Compound  Symmetry  Case  Method  Upper cut-off frequency enclosing 50% of the integrated spectral thermal conductivity κ(ω) for 100 nm grains [cm^-1]  Upper cut-off frequency enclosing 90% of the integrated spectral thermal conductivity κ(ω) for 100 nm grains [cm^-1]
Gd2HfO5  C2/c, #15  at T = 300 K  r2SCAN meta-GGA  74  278
Mg3TeO6  R-3  at 300 K  r2SCAN meta-GGA  102  254
YSiTe3  P-31m, #162  at T = 600 K  r2SCAN+rVV10  36  75
BaDy2PdO5  P4/mbm, #127  at T = 600 K  r2SCAN meta-GGA  77  403
ScCl3 (scandium trichloride)  R-3, #148  at T = 300 K  r2SCAN+rVV10  54  141
Y3AuS6  P-1, #2  at T = 600 K  r2SCAN meta-GGA  53  134
KZnBe3F9  P-6c2, #188  at T = 300 K  r2SCAN meta-GGA  55  296
BeGeAs2  I-42d  at 300 K  r2SCAN meta-GGA  94  177